Calculated properties

## TiAgB [Cmcm]
GGA-PBEsol results
V/N: 12.3 Å3/atom